First-principles data

Compound & System & Method & Remark & Result \\
\hline
N on O's site near the interface of amorphous SiO2 on amorphous InGaZnO4 & 1.3 Å into the amorphous InGaZnO4 from interface 1, at a site bonded to 1 Ga + 2 In, Fermi level at the VBM of amorphous InGaZnO4, against N2 molecules and O2 molecules & hybrid DFT (HSE06) & one site in one model; not converged with the cell's size; not checked against measurements & formation energy (charge +1) 3.30 eV \\
oxygen vacancy (V_O) close to the interface of SnO(001) with amorphous Al2O3 & 7.6 Å into the SnO from interface 2, at a site bonded to 4 Sn, Fermi level at the VBM of SnO, against O2 molecules & HISS & one site in one model; not converged with the cell's size; not checked against measurements & formation energy (charge +2) 4.57 eV \\
interface-adjacent O interstitial in the Al2O3/Al0.25Ga0.75N(0001) heterostructure & 0.9 Å into the amorphous Al2O3 from interface 1, the Ga face, (0001), of Al0.25Ga0.75N against Al2O3, bonded to 3 Al at charge +1, bonded to 3 Al at charge -2, Fermi level at the VBM of Al0.25Ga0.75N, against O2 molecules & DFT (r2SCAN) & one site in one model; not checked against measurements & formation energy (charge -1) 1.82 eV; formation energy (charge -2) 2.86 eV \\
Al(N(CH3)2)F adsorbed on Al-terminated D023-ZrAl3(110) & - & RPBE//rev-vdW-DF2 & the same calculation in rev-vdW-DF2 missed its lab check & formation energy (against Al(s), CH4(g), NH3(g), HF(g) and H2(g)) -0.24 eV \\
fluorine interstitial (F_i) in a-In-Ga-Zn-O with In:Ga:Zn = 1:3:2 & site where it relaxes to a fluoride ion in charge state -1, F coordinated to two Ga atoms at 1.97 and 2.20 Å, E_F at the CBM, relative to ½F2 & DFT (r2SCAN) & a learned potential made the glass; not checked against measurements; one site in one model & formation energy (charge -1) -3.13 eV \\
F on O's site in amorphous In-Ga-Zn oxide (In:Ga:Zn = 2:1:1) & at an O site originally bonded to Ga at 1.83 Å, Ga at 1.88 Å, In at 2.12 Å, Fermi level at the conduction band minimum, against ½F2 and ½O2 & HISS & a learned potential made the glass; not checked against measurements; one site in one model & formation energy (charge +1) 0.14 eV \\
CH2OH adsorbed on Rh(211) already carrying 2.8 CH2CHCH2 adsorbates per square nanometre & supercell area of 1.07 nm² & RPBE//rev-vdW-DF2 & the same calculation in rev-vdW-DF2 missed its lab check on clean surfaces & formation energy (against CH4(g), H2O(g) and H2(g)) 1.99 eV; change in adsorption energy from the clean surface (positive if weaker) 0.64 eV \\
near-interface Ga vacancy in a pseudomorphic Al0.25Ga0.75N/GaN(0001) heterostructure & 4.2 Å into the Al0.25Ga0.75N from interface 1, the Ga face, (0001), of GaN against Al0.25Ga0.75N, at a site bonded to 4 N, Fermi level at the VBM of GaN, against α-Ga & hybrid DFT (HSE06) & one site in one model; a broken-symmetry spin state; a hybrid's energy for a metal is a doubtful reference; not checked against measurements & formation energy (charge +1) 7.15 eV \\
a-Ga2O3 with interstitial Cl & relative to ½Cl2 with E_F at the conduction band minimum, for a site whose q = -1 configuration is chloride, Cl bridging two Ga atoms at 2.37 and 2.46 Å & DD-PBE0 & a learned potential made the glass; not checked against measurements; one site in one model; includes a lasting rearrangement of the glass & formation energy (charge -1) -2.00 eV \\
interstitial O in the HfO2/Si(001) interface region & 0.6 Å into the Si from interface 2, the lower (001) face of Si against HfO2, bonded to 2 Si at charge 0, bonded to 1 Hf + 1 Si at charge -2, Fermi level at the VBM of Si, against O2 molecules & HISS & one site in one model; not checked against measurements & formation energy (charge 0) -4.20 eV \\
CHCHCHC on the (100) surface of iridium & - & rev-vdW-DF2 & this method missed its lab check & formation energy (against CH4(g) and H2(g)) 3.14 eV \\
CHCCC(ads) on RuAl(110) with Al/Ru termination & - & RPBE//rev-vdW-DF2 & the same calculation in rev-vdW-DF2 missed its lab check & formation energy (against CH4(g) and H2(g)) 6.83 eV \\
NH2 adsorbed on Ru(0001) precovered with 5.9 C2H5 per nm² & 1.02 nm² cell & optB88-vdW//rev-vdW-DF2 & the same calculation in rev-vdW-DF2 missed its lab check on clean surfaces & formation energy (against NH3(g) and H2(g)) -0.15 eV; change in adsorption energy from the clean surface (positive if weaker) 0.59 eV \\
O_i near the a-HfO2/a-In2O3 interface & 1.7 Å into the amorphous HfO2 from interface 2, bonded to 2 In + 1 O at charge +2, bonded to 2 Hf + 1 In at charge -2, Fermi level at the VBM of amorphous In2O3, against O2 molecules & HISS & one site in one model; its depth differs with its charge; not checked against measurements & formation energy (charge +1) -1.12 eV \\
an N vacancy near the interface of Si3N4 on the polar faces of Al0.25Ga0.75N & 1.5 Å into the amorphous Si3N4 from interface 1, the metal face, (0001), of Al0.25Ga0.75N against Si3N4, at a site bonded to 1 Ga + 2 Si, Fermi level at the VBM of Al0.25Ga0.75N, against N2 molecules & HISS & one site in one model; the defect moves or rebonds away from this site; not converged with the cell's size; not checked against measurements & formation energy (charge +1) -0.52 eV; formation energy (charge 0) 2.76 eV; formation energy (charge -1) 5.48 eV \\
interstitial F in amorphous In-Zn oxide (In:Zn = 1:5) & at a site where it rests at charge -1 as a fluoride ion, with F bonded to Zn at 1.96 Å, Zn at 2.04 Å, Zn at 2.10 Å, Fermi level at the conduction band minimum, against ½F2 & HSE06 (relaxed in HSE06) & a learned potential made the glass; not checked against measurements; one site in one model & formation energy (charge -1) -2.67 eV \\